According to rev-vdW-DF2, the (100) face of calcium zinc aluminum silicide CaZn₂AlSi in I4̄m2, no. 119 (6.0 Å thick layer) (remark: doubtful: it includes the strain energy of another functional's geometry) has a surface energy per unit area of 1.07 J/m².
According to PBEsol, the platinum palladium antimonide PtPd₃Sb in C2/m, no. 12 has a unit-cell parameter a of 8.971 angstrom, a cell parameter along the b axis of 4.034 angstrom and a lattice parameter c of 8.812 angstrom.
According to r²SCAN, Ga₅AsNSb₃ in Cm, no. 8 has a mean atomic volume of 23.3 A^3/atom.
At the mBJ level, Sn substituting for Si (Sn_Si) in sinoite (Si₂N₂O) (1/16 substitution) shows a computed widest gap in the density of states around EF of 5.594 eV and a computed ε(lowest unoccupied) − ε(highest occupied) of 5.594 eV.
At the r²SCAN level, Fe substituting for Cu (Fe_Cu) (site 2 of 3) in calcium copper aluminum germanide Ca₂Cu₄AlGe₃ in C222, no. 21 (1/12 substitution) shows a unit-cell parameter a of 5.723 angstrom, a cell parameter along the b axis of 5.710 angstrom, a lattice parameter c of 10.48 angstrom, a doped-site bond distance d_avg, averaged over the 4 nearest neighbours of 2.416 angstrom and a volume change per atom of 0.199 %.
At the r²SCAN level, Se substituting for O (Se_O) (4-fold site) in lutetium bismuth oxide LuBi₃O₆ in R3̄, no. 148 (1/24 substitution) shows a computed widest gap in the density of states around EF of 2.347 eV and a computed ε(lowest unoccupied) − ε(highest occupied) of 2.347 eV.
According to r²SCAN, ZrCu₃ intermetallic in P6₃/mmc, no. 194 has a density of states within about 0.2 eV of the Fermi energy of 0.693 states/eV per atom.
At the HSE06 level, Bi substituting for Pt (Bi_Pt) in platinum selenide PtSe₂ in R3̄m, no. 166 (1/8 substitution) shows a computed widest gap in the density of states around EF of 0.294 eV and a computed ε(lowest unoccupied) − ε(highest occupied) of 0.000 eV. When PtSe2 (1T, P-3m1) is measured, the band gap is 0.62 eV (film, bilayer, scanning tunneling spectroscopy).
According to r²SCAN, a neutral vacant N site (Va_N) in Ta₂CN in P6̄m2, no. 187 (calculated in a cell of 36 atoms) has a density of states within about 0.4 eV of the Fermi energy of 0.480 states/eV per atom.
At the EV93 level, AlAgNaBS₄ in C2, no. 5 shows a median energy of optical transitions of 6.732 eV.
At the SOGGA level, a ScSeS(100) slab in P1̄, no. 2 (14.9 Å thick layer) shows an ionization potential (IP) of 4.60 eV.
At the r²SCAN level, Br substituting for O (Br_O) (next to 1 Ir) in barium iridium oxide Ba₂IrO₄ in I4/mmm, no. 139 (1/20 substitution) shows a unit-cell parameter a of 4.051 angstrom, a lattice parameter c of 13.67 angstrom, an average distance from the impurity site to its closest neighbour of 2.514 angstrom and a volume change per atom of 4.506 %.